DFT results

formula & symmetry & functional & result \\
\hline
BaSr2Pd2 & No. 36 & r2SCAN+rVV10 & exfoliation energy 50.9 meV/Å²; exfoliation energy 146 meV atom⁻¹; density of states D(EF) of the free-standing layer 0.34 per eV per atom; single-layer work function Φ 2.88 eV; net moment μ_net of the free-standing layer 0.15 μB per formula unit \\
MnTc2O8 & No. 12 & r2SCAN+rVV10 & exfoliation energy 24.5 meV/Å²; exfoliation energy 64 meV atom⁻¹; single-layer ionisation potential 6.94 eV; monolayer electron affinity 5.54 eV \\
Ca2LaN2 & No. 166 & r2SCAN+rVV10 & exfoliation energy 73.6 meV/Å²; exfoliation energy 171 meV atom⁻¹; E_exf (lower-energy stacking) 74.5 meV/Å²; density of states D(EF) of the free-standing layer 0.51 per eV per atom; single-layer work function Φ 3.72 eV \\
Sn2As2Te5 & No. 164 & r2SCAN+rVV10 & exfoliation energy 21.2 meV/Å²; exfoliation energy 37 meV atom⁻¹; single-layer ionisation potential 4.60 eV \\
Y4CO & No. 10 & r2SCAN+rVV10 & exfoliation energy 138.3 meV/Å²; exfoliation energy 501 meV atom⁻¹; density of states D(EF) of the free-standing layer 0.38 per eV per atom; single-layer work function Φ 3.73 eV; layer thickness z_max − z_min from atomic coordinates 2.77 Å \\
Bi2GeTe4 & No. 166 & r2SCAN+rVV10 & exfoliation energy 18.7 meV/Å²; exfoliation energy 44 meV atom⁻¹; single-layer ionisation potential 5.35 eV \\
Ba8Pt3S & R-3m & r2SCAN+rVV10 & exfoliation energy 35.1 meV/Å²; exfoliation energy 211 meV atom⁻¹; E_exf (lower-energy stacking) 35.6 meV/Å²; density of states D(EF) of the free-standing layer 0.62 per eV per atom; single-layer work function Φ 2.79 eV \\
zirconium selenite (Zr(SeO3)2) & No. 164 & r2SCAN+rVV10 & exfoliation energy 17.5 meV/Å²; exfoliation energy 52 meV atom⁻¹; single-layer ionisation potential 6.43 eV; monolayer electron affinity 1.74 eV \\
PdCr2Te6 & No. 162 & r2SCAN+rVV10 & exfoliation energy 23.5 meV/Å²; exfoliation energy 105 meV atom⁻¹; E_exf (unrelaxed layer) 35.5 meV/Å²; E_exf (lower-energy stacking) 23.7 meV/Å²; density of states D(EF) of the free-standing layer 0.27 per eV per atom \\
ThSe2Br2 & No. 12 & r2SCAN+rVV10 & exfoliation energy 13.0 meV/Å²; exfoliation energy 63 meV atom⁻¹; single-layer ionisation potential 6.21 eV \\
TlH2SI & No. 51 & r2SCAN+rVV10 & exfoliation energy 16.5 meV/Å²; exfoliation energy 77 meV atom⁻¹; single-layer ionisation potential 4.43 eV; monolayer electron affinity 1.53 eV \\
TlCaSeBr & No. 160 & r2SCAN+rVV10 & exfoliation energy 21.3 meV/Å²; exfoliation energy 82 meV atom⁻¹; E_exf (unrelaxed layer) 26.5 meV/Å²; E_exf (lower-energy stacking) 21.7 meV/Å² \\
C22H24Eu2O16 & No. 2 & r2SCAN+rVV10 & exfoliation energy 22.8 meV/Å²; exfoliation energy 24 meV atom⁻¹; E_exf (unrelaxed layer) 36.3 meV/Å²; single-layer ionisation potential 6.42 eV \\
BaSrIrGa & R3m & r2SCAN+rVV10 & exfoliation energy 37.3 meV/Å²; exfoliation energy 152 meV atom⁻¹; electrostatic potential step across the monolayer 0.08 eV; layer thickness z_max − z_min from atomic coordinates 4.02 Å; lattice strain on going from bulk to free-standing monolayer 1.4 % \\
V7Se12 & No. 12 & r2SCAN+rVV10 & exfoliation energy 24.7 meV/Å²; exfoliation energy 39 meV atom⁻¹; E_exf (lower-energy stacking) 25.5 meV/Å²; density of states D(EF) of the free-standing layer 0.35 per eV per atom; single-layer work function Φ 5.72 eV \\
manganese(IV) sulfate (Mn(SO4)2) & No. 12 & r2SCAN+U+rVV10 & exfoliation energy 16.1 meV/Å²; exfoliation energy 29 meV atom⁻¹; layer thickness z_max − z_min from atomic coordinates 5.54 Å; d_interlayer (bulk) 6.43 Å; shortest interlayer contact distance d_min 2.81 Å \\
C16H18Cu3N2O18P4 & No. 2 & r2SCAN+rVV10 & exfoliation energy 27.0 meV/Å²; exfoliation energy 37 meV atom⁻¹; single-layer ionisation potential 5.49 eV; monolayer electron affinity 3.87 eV; layer thickness z_max − z_min from atomic coordinates 8.82 Å \\
MnW2Cl10 & No. 15 & r2SCAN+U+rVV10 & exfoliation energy 12.2 meV/Å²; exfoliation energy 52 meV atom⁻¹; E_exf (lower-energy stacking) 12.7 meV/Å² \\
SbP5 & No. 8 & r2SCAN+rVV10 & exfoliation energy 16.9 meV/Å²; exfoliation energy 71 meV atom⁻¹; E_exf (lower-energy stacking) 20.2 meV/Å²; electrostatic potential step across the monolayer 0.35 eV \\
Sb2TeS2 & R3m & r2SCAN+rVV10 & exfoliation energy 21.3 meV/Å²; exfoliation energy 60 meV atom⁻¹; electrostatic potential step across the monolayer 0.91 eV; layer thickness z_max − z_min from atomic coordinates 6.65 Å \\
RaSb2F12 & No. 5 & r2SCAN+rVV10 & exfoliation energy 10.6 meV/Å²; exfoliation energy 17 meV atom⁻¹; single-layer ionisation potential 11.27 eV \\
AuTeBr & No. 14 & r2SCAN+rVV10 & exfoliation energy 18.9 meV/Å²; exfoliation energy 86 meV atom⁻¹; single-layer ionisation potential 6.47 eV \\
C16H14CuO6 & P21/c & r2SCAN+rVV10 & exfoliation energy 12.3 meV/Å²; exfoliation energy 7 meV atom⁻¹; single-layer ionisation potential 5.12 eV; monolayer electron affinity 3.67 eV \\
C4H5EuN2O7S & No. 14 & r2SCAN+rVV10 & exfoliation energy 53.6 meV/Å²; exfoliation energy 53 meV atom⁻¹; E_exf (unrelaxed layer) 66.2 meV/Å²; single-layer ionisation potential 4.56 eV \\